Formula & Case & Functional & Remark & Result \\
\hline
gaseous WBr & name: tungsten monobromide & binary-encounter-Bethe (BEB) theory on Hartree-Fock orbitals with an ωB97M-V threshold & not checked against measurements; its ionization threshold is unsure & total electron-impact ionization cross section at 8 eV 0.00772 Å²; total electron-impact ionization cross section at 10 eV 0.577 Å²; total electron-impact ionization cross section at 12 eV 1.59 Å² \\
gaseous Mo(CO)4(OH2) & name: aquatetracarbonylmolybdenum & binary-encounter-Bethe (BEB) theory on G0W0 levels//ωB97X-D3(BJ) & not checked against measurements & total electron-impact ionization cross section at 8 eV 0.187 Å²; total electron-impact ionization cross section at 10 eV 1.34 Å²; total electron-impact ionization cross section at 12 eV 2.40 Å²; total electron-impact ionization cross section at 15 eV 3.93 Å²; total electron-impact ionization cross section at 20 eV 8.06 Å²; total electron-impact ionization cross section at 30 eV 14.4 Å² \\
gaseous Hf(OEt)2 & name: diethoxohafnium & binary-encounter-Bethe (BEB) theory on G0W0 levels//ωB97X-D3(BJ) & not checked against measurements & total electron-impact ionization cross section at 8 eV 0.948 Å²; total electron-impact ionization cross section at 10 eV 1.98 Å²; total electron-impact ionization cross section at 12 eV 3.12 Å²; total electron-impact ionization cross section at 15 eV 5.31 Å²; total electron-impact ionization cross section at 20 eV 9.64 Å²; total electron-impact ionization cross section at 30 eV 15.6 Å² \\
gaseous NbO(OH)2 & name: dihydroxooxoniobium & binary-encounter-Bethe (BEB) theory on G0W0 levels//ωB97X-D3(BJ) & not checked against measurements & total electron-impact ionization cross section at 8 eV 0.00511 Å²; total electron-impact ionization cross section at 10 eV 0.218 Å²; total electron-impact ionization cross section at 12 eV 0.433 Å²; total electron-impact ionization cross section at 15 eV 1.65 Å²; total electron-impact ionization cross section at 20 eV 3.81 Å²; total electron-impact ionization cross section at 30 eV 6.81 Å² \\
gaseous GaMe(OH) & name: hydroxo(methyl)gallium & binary-encounter-Bethe (BEB) theory on G0W0 levels//ωB97X-D3(BJ) & not checked against measurements & total electron-impact ionization cross section at 8 eV 0.0228 Å²; total electron-impact ionization cross section at 10 eV 0.263 Å²; total electron-impact ionization cross section at 12 eV 0.585 Å²; total electron-impact ionization cross section at 15 eV 1.48 Å²; total electron-impact ionization cross section at 20 eV 3.34 Å²; total electron-impact ionization cross section at 30 eV 5.88 Å² \\
gaseous LaF & name: lanthanum monofluoride & binary-encounter-Bethe (BEB) theory on G0W0 levels//ωB97X-D3(BJ) & not checked against measurements; spin-contaminated & total electron-impact ionization cross section at 8 eV 2.15 Å²; total electron-impact ionization cross section at 10 eV 3.66 Å²; total electron-impact ionization cross section at 12 eV 4.71 Å²; total electron-impact ionization cross section at 15 eV 5.82 Å²; total electron-impact ionization cross section at 20 eV 7.10 Å²; total electron-impact ionization cross section at 30 eV 8.19 Å² \\
gaseous In(EtCp)Me2 & name: (ethylcyclopentadienyl)dimethylindium & binary-encounter-Bethe (BEB) theory on G0W0 levels//ωB97X-D3(BJ) & not checked against measurements & total electron-impact ionization cross section at 8 eV 0.0374 Å²; total electron-impact ionization cross section at 10 eV 1.04 Å²; total electron-impact ionization cross section at 12 eV 2.33 Å²; total electron-impact ionization cross section at 15 eV 5.60 Å²; total electron-impact ionization cross section at 20 eV 12.1 Å²; total electron-impact ionization cross section at 30 eV 21.3 Å² \\
gaseous Rh(MeCp) & name: (methylcyclopentadienyl)rhodium & binary-encounter-Bethe (BEB) theory on G0W0 levels//ωB97X-D3(BJ) & not checked against measurements & total electron-impact ionization cross section at 8 eV 0.510 Å²; total electron-impact ionization cross section at 10 eV 1.96 Å²; total electron-impact ionization cross section at 12 eV 3.65 Å²; total electron-impact ionization cross section at 15 eV 6.62 Å²; total electron-impact ionization cross section at 20 eV 11.6 Å²; total electron-impact ionization cross section at 30 eV 18.2 Å² \\
gaseous FeF(CO)2 & name: dicarbonylfluoroiron & binary-encounter-Bethe (BEB) theory on G0W0 levels//ωB97X-D3(BJ) & not checked against measurements; a ground state's spin is unsure & total electron-impact ionization cross section at 8 eV 0.0118 Å²; total electron-impact ionization cross section at 10 eV 0.176 Å²; total electron-impact ionization cross section at 12 eV 0.470 Å²; total electron-impact ionization cross section at 15 eV 1.16 Å²; total electron-impact ionization cross section at 20 eV 2.88 Å²; total electron-impact ionization cross section at 30 eV 6.14 Å² \\
gaseous CoCp(CO)(NCMe) & name: (acetonitrile)(carbonyl)(cyclopentadienyl)cobalt & binary-encounter-Bethe (BEB) theory on G0W0 levels//ωB97X-D3(BJ) & not checked against measurements; a ground state's spin is unsure & total electron-impact ionization cross section at 8 eV 0.593 Å²; total electron-impact ionization cross section at 10 eV 1.62 Å²; total electron-impact ionization cross section at 12 eV 2.68 Å²; total electron-impact ionization cross section at 15 eV 5.00 Å²; total electron-impact ionization cross section at 20 eV 10.1 Å²; total electron-impact ionization cross section at 30 eV 18.0 Å² \\
gaseous Li(Me-amd) & name: (N,N'-dimethylacetamidinato)lithium & binary-encounter-Bethe (BEB) theory on G0W0 levels//ωB97X-D3(BJ) & not checked against measurements & total electron-impact ionization cross section at 8 eV 0.245 Å²; total electron-impact ionization cross section at 10 eV 0.875 Å²; total electron-impact ionization cross section at 12 eV 1.93 Å²; total electron-impact ionization cross section at 15 eV 3.91 Å²; total electron-impact ionization cross section at 20 eV 8.06 Å²; total electron-impact ionization cross section at 30 eV 13.7 Å² \\
gaseous Zr(OH) & name: hydroxozirconium & binary-encounter-Bethe (BEB) theory on G0W0 levels//ωB97X-D3(BJ) & not checked against measurements & total electron-impact ionization cross section at 8 eV 1.39 Å²; total electron-impact ionization cross section at 10 eV 2.88 Å²; total electron-impact ionization cross section at 12 eV 4.01 Å²; total electron-impact ionization cross section at 15 eV 5.41 Å²; total electron-impact ionization cross section at 20 eV 7.04 Å²; total electron-impact ionization cross section at 30 eV 8.55 Å² \\
gaseous TaO(NH2)2 & name: diamidooxotantalum & binary-encounter-Bethe (BEB) theory on G0W0 levels//ωB97X-D3(BJ) & not checked against measurements & total electron-impact ionization cross section at 8 eV 0.0707 Å²; total electron-impact ionization cross section at 10 eV 0.360 Å²; total electron-impact ionization cross section at 12 eV 1.07 Å²; total electron-impact ionization cross section at 15 eV 2.70 Å²; total electron-impact ionization cross section at 20 eV 5.38 Å²; total electron-impact ionization cross section at 30 eV 8.93 Å² \\
gaseous LaEt2(OH) & name: diethyl(hydroxo)lanthanum & binary-encounter-Bethe (BEB) theory on G0W0 levels//ωB97X-D3(BJ) & not checked against measurements & total electron-impact ionization cross section at 8 eV 0.175 Å²; total electron-impact ionization cross section at 10 eV 1.24 Å²; total electron-impact ionization cross section at 12 eV 2.44 Å²; total electron-impact ionization cross section at 15 eV 5.03 Å²; total electron-impact ionization cross section at 20 eV 9.69 Å²; total electron-impact ionization cross section at 30 eV 16.0 Å² \\
gaseous InMe(dmp) & name: (3-dimethylaminopropyl)(methyl)indium & binary-encounter-Bethe (BEB) theory on G0W0 levels//ωB97X-D3(BJ) & not checked against measurements & total electron-impact ionization cross section at 8 eV 0.537 Å²; total electron-impact ionization cross section at 10 eV 1.43 Å²; total electron-impact ionization cross section at 12 eV 2.50 Å²; total electron-impact ionization cross section at 15 eV 5.18 Å²; total electron-impact ionization cross section at 20 eV 10.5 Å²; total electron-impact ionization cross section at 30 eV 18.3 Å² \\
gaseous Ru(C6H6) & name: (benzene)ruthenium & binary-encounter-Bethe (BEB) theory on G0W0 levels//ωB97X-D3(BJ) & not checked against measurements & total electron-impact ionization cross section at 8 eV 0.987 Å²; total electron-impact ionization cross section at 10 eV 2.67 Å²; total electron-impact ionization cross section at 12 eV 4.49 Å²; total electron-impact ionization cross section at 15 eV 7.47 Å²; total electron-impact ionization cross section at 20 eV 12.3 Å²; total electron-impact ionization cross section at 30 eV 18.6 Å² \\
gaseous GeH(NH2)2 & name: diamidohydridogermanium & binary-encounter-Bethe (BEB) theory on G0W0 levels//ωB97X-D3(BJ) & not checked against measurements & total electron-impact ionization cross section at 8 eV 0.0621 Å²; total electron-impact ionization cross section at 10 eV 0.379 Å²; total electron-impact ionization cross section at 12 eV 0.969 Å²; total electron-impact ionization cross section at 15 eV 2.22 Å²; total electron-impact ionization cross section at 20 eV 4.39 Å²; total electron-impact ionization cross section at 30 eV 7.36 Å² \\
gaseous Ir(EtCp)(cod) & name: (1,5-cyclooctadiene)(ethylcyclopentadienyl)iridium & binary-encounter-Bethe (BEB) theory on G0W0 levels//ωB97X-D3(BJ) & not checked against measurements & total electron-impact ionization cross section at 8 eV 0.354 Å²; total electron-impact ionization cross section at 10 eV 2.12 Å²; total electron-impact ionization cross section at 12 eV 4.83 Å²; total electron-impact ionization cross section at 15 eV 10.7 Å²; total electron-impact ionization cross section at 20 eV 21.4 Å²; total electron-impact ionization cross section at 30 eV 36.2 Å² \\
gaseous Mg(NMe2)2 & name: bis(dimethylamido)magnesium & binary-encounter-Bethe (BEB) theory on G0W0 levels//ωB97X-D3(BJ) & not checked against measurements & total electron-impact ionization cross section at 8 eV 0.0959 Å²; total electron-impact ionization cross section at 10 eV 0.963 Å²; total electron-impact ionization cross section at 12 eV 1.97 Å²; total electron-impact ionization cross section at 15 eV 4.11 Å²; total electron-impact ionization cross section at 20 eV 8.78 Å²; total electron-impact ionization cross section at 30 eV 15.2 Å² \\
gaseous FeCp(CO) & name: carbonyl(cyclopentadienyl)iron & binary-encounter-Bethe (BEB) theory on Hartree-Fock orbitals with an ωB97M-V threshold & not checked against measurements & total electron-impact ionization cross section at 8 eV 0.0815 Å²; total electron-impact ionization cross section at 10 eV 0.615 Å²; total electron-impact ionization cross section at 12 eV 1.50 Å² \\
gaseous Ru(CO)3(thf) & name: tricarbonyl(tetrahydrofuran)ruthenium & binary-encounter-Bethe (BEB) theory on G0W0 levels//ωB97X-D3(BJ) & not checked against measurements & total electron-impact ionization cross section at 8 eV 0.212 Å²; total electron-impact ionization cross section at 10 eV 1.30 Å²; total electron-impact ionization cross section at 12 eV 2.49 Å²; total electron-impact ionization cross section at 15 eV 4.61 Å²; total electron-impact ionization cross section at 20 eV 10.2 Å²; total electron-impact ionization cross section at 30 eV 18.8 Å² \\
gaseous Mo(allyl)(CO) & name: (allyl)(carbonyl)molybdenum & binary-encounter-Bethe (BEB) theory on G0W0 levels//ωB97X-D3(BJ) & not checked against measurements; a ground state's spin is unsure & total electron-impact ionization cross section at 8 eV 0.500 Å²; total electron-impact ionization cross section at 10 eV 1.77 Å²; total electron-impact ionization cross section at 12 eV 3.21 Å²; total electron-impact ionization cross section at 15 eV 5.58 Å²; total electron-impact ionization cross section at 20 eV 9.67 Å²; total electron-impact ionization cross section at 30 eV 15.0 Å² \\
gaseous Mo(NCMe) & name: (acetonitrile)molybdenum & binary-encounter-Bethe (BEB) theory on G0W0 levels//ωB97X-D3(BJ) & not checked against measurements & total electron-impact ionization cross section at 8 eV 0.256 Å²; total electron-impact ionization cross section at 10 eV 1.45 Å²; total electron-impact ionization cross section at 12 eV 2.65 Å²; total electron-impact ionization cross section at 15 eV 4.63 Å²; total electron-impact ionization cross section at 20 eV 7.78 Å²; total electron-impact ionization cross section at 30 eV 11.6 Å² \\
gaseous InMe2(NiPr2) & name: (diisopropylamido)dimethylindium & binary-encounter-Bethe (BEB) theory on G0W0 levels//ωB97X-D3(BJ) & not checked against measurements & total electron-impact ionization cross section at 8 eV 0.0926 Å²; total electron-impact ionization cross section at 10 eV 0.644 Å²; total electron-impact ionization cross section at 12 eV 1.65 Å²; total electron-impact ionization cross section at 15 eV 4.91 Å²; total electron-impact ionization cross section at 20 eV 12.1 Å²; total electron-impact ionization cross section at 30 eV 22.2 Å² \\
gaseous Ni(dmap) & name: (1-dimethylamino-2-propoxo)nickel & binary-encounter-Bethe (BEB) theory on G0W0 levels//ωB97X-D3(BJ) & not checked against measurements & total electron-impact ionization cross section at 8 eV 0.197 Å²; total electron-impact ionization cross section at 10 eV 0.933 Å²; total electron-impact ionization cross section at 12 eV 1.86 Å²; total electron-impact ionization cross section at 15 eV 4.01 Å²; total electron-impact ionization cross section at 20 eV 8.64 Å²; total electron-impact ionization cross section at 30 eV 15.6 Å² \\
gaseous Sn(allyl)2 & name: bis(allyl)tin & binary-encounter-Bethe (BEB) theory on G0W0 levels//ωB97X-D3(BJ) & not checked against measurements & total electron-impact ionization cross section at 8 eV 0.0501 Å²; total electron-impact ionization cross section at 10 eV 1.01 Å²; total electron-impact ionization cross section at 12 eV 2.44 Å²; total electron-impact ionization cross section at 15 eV 5.04 Å²; total electron-impact ionization cross section at 20 eV 9.89 Å²; total electron-impact ionization cross section at 30 eV 16.4 Å² \\
gaseous Ir(iPr-amd) & name: (N,N'-diisopropylacetamidinato)iridium & binary-encounter-Bethe (BEB) theory on G0W0 levels//ωB97X-D3(BJ) & not checked against measurements & total electron-impact ionization cross section at 8 eV 1.81 Å²; total electron-impact ionization cross section at 10 eV 4.05 Å²; total electron-impact ionization cross section at 12 eV 6.19 Å²; total electron-impact ionization cross section at 15 eV 10.5 Å²; total electron-impact ionization cross section at 20 eV 18.6 Å²; total electron-impact ionization cross section at 30 eV 29.5 Å² \\
gaseous Rh(MeCp)(CO)2 & name: dicarbonyl(methylcyclopentadienyl)rhodium & binary-encounter-Bethe (BEB) theory on G0W0 levels//ωB97X-D3(BJ) & not checked against measurements & total electron-impact ionization cross section at 8 eV 0.113 Å²; total electron-impact ionization cross section at 10 eV 0.865 Å²; total electron-impact ionization cross section at 12 eV 2.23 Å²; total electron-impact ionization cross section at 15 eV 4.64 Å²; total electron-impact ionization cross section at 20 eV 10.1 Å²; total electron-impact ionization cross section at 30 eV 18.3 Å² \\
gaseous Cr(CO)5(NH3) & name: amminepentacarbonylchromium & binary-encounter-Bethe (BEB) theory on G0W0 levels//ωB97X-D3(BJ) & not checked against measurements & total electron-impact ionization cross section at 8 eV 0.200 Å²; total electron-impact ionization cross section at 10 eV 0.930 Å²; total electron-impact ionization cross section at 12 eV 1.60 Å²; total electron-impact ionization cross section at 15 eV 2.78 Å²; total electron-impact ionization cross section at 20 eV 6.89 Å²; total electron-impact ionization cross section at 30 eV 14.0 Å² \\
gaseous GeMe2(vinyl) & name: dimethyl(vinyl)germanium & binary-encounter-Bethe (BEB) theory on G0W0 levels//ωB97X-D3(BJ) & not checked against measurements & total electron-impact ionization cross section at 8 eV 0.122 Å²; total electron-impact ionization cross section at 10 eV 0.494 Å²; total electron-impact ionization cross section at 12 eV 1.35 Å²; total electron-impact ionization cross section at 15 eV 3.11 Å²; total electron-impact ionization cross section at 20 eV 6.84 Å²; total electron-impact ionization cross section at 30 eV 11.9 Å² \\
gaseous Al(NMe2)2 & name: bis(dimethylamido)aluminium & binary-encounter-Bethe (BEB) theory on G0W0 levels//ωB97X-D3(BJ) & not checked against measurements & total electron-impact ionization cross section at 8 eV 0.0718 Å²; total electron-impact ionization cross section at 10 eV 0.927 Å²; total electron-impact ionization cross section at 12 eV 1.94 Å²; total electron-impact ionization cross section at 15 eV 4.02 Å²; total electron-impact ionization cross section at 20 eV 8.64 Å²; total electron-impact ionization cross section at 30 eV 15.1 Å² \\
gaseous InMe(OH) & name: hydroxo(methyl)indium & binary-encounter-Bethe (BEB) theory on G0W0 levels//ωB97X-D3(BJ) & not checked against measurements & total electron-impact ionization cross section at 8 eV 0.0390 Å²; total electron-impact ionization cross section at 10 eV 0.306 Å²; total electron-impact ionization cross section at 12 eV 0.818 Å²; total electron-impact ionization cross section at 15 eV 1.91 Å²; total electron-impact ionization cross section at 20 eV 3.99 Å²; total electron-impact ionization cross section at 30 eV 6.83 Å² \\